DFT (r2SCAN) predicts that AtO6RhSr in P312 has a principal component of the electric field gradient at the astatine site of 17.3 ×10²¹ V/m², an At quadrupolar asymmetry parameter η_Q of 0.00, a principal component of the electric field gradient at the oxygen site of -11.8 ×10²¹ V/m², an O quadrupolar asymmetry parameter η_Q of 0.80, a magnitude of e²qQ/h at the O site of 7.32 MHz and a highest pure quadrupole resonance frequency of oxygen of 2.00 MHz.

DFT (r2SCAN) gives NbRh2V in P4/mmm a principal component of the electric field gradient at the niobium site of -3.04 ×10²¹ V/m², a Nb quadrupolar asymmetry parameter η_Q of 0.08, a magnitude of e²qQ/h at the Nb site of 23.5 MHz, a highest pure quadrupole resonance frequency of niobium of 3.92 MHz, a principal component of the electric field gradient at the vanadium site of 1.78 ×10²¹ V/m² and a V quadrupolar asymmetry parameter η_Q of 0.23.

DFT (r2SCAN) predicts that In2Pd5Pt in Pbam has a principal component of the electric field gradient at the indium site of 0.44 ×10²¹ V/m², an In quadrupolar asymmetry parameter η_Q of 0.37, a magnitude of e²qQ/h at the In site of 8.17 MHz and a highest pure quadrupole resonance frequency of indium of 1.35 MHz.

DFT (r2SCAN) predicts that FeGaRuTi in I-4m2 has a principal component of the electric field gradient at the ruthenium site of 0.68 ×10²¹ V/m², a Ru quadrupolar asymmetry parameter η_Q of 0.00, a magnitude of e²qQ/h at the Ru site of 7.53 MHz, a highest pure quadrupole resonance frequency of ruthenium of 2.26 MHz, a principal component of the electric field gradient at the gallium site of -0.08 ×10²¹ V/m² and a Ga quadrupolar asymmetry parameter η_Q of 0.12.